Calculated properties

We ran r2SCAN+rVV10//rev-vdW-DF2 on H loss from Mo(N(CH3)2)4* to give Mo(CH3NCH2)(N(CH3)2)3* and H* on Mo(110) in the presence of 24.0 B adatoms per nm² (A = 1.75 nm²) (remark: the same calculation in rev-vdW-DF2 missed its lab check on clean surfaces' barriers; the search may have missed a lower arrangement of the layer; the clean surface's value is doubtful; the clean surface's cell may differ in width) and found that its ΔΔE_TS (covered − clean, each vs. gas phase) is 0.48 eV.
We ran RPBE//rev-vdW-DF2 on the reaction Ru(chd)* → Ru* + chd* on Ru(0001) precovered with 1.9 C6H6 per nm² (1.59 nm² cell, chd: 1,3-cyclohexadiene) (remark: the saddle is mainly another motion than the bond's breaking; the clean surface's cell may differ in width) and found that its ΔΔE_TS (covered − clean, each vs. gas phase) is 2.65 eV.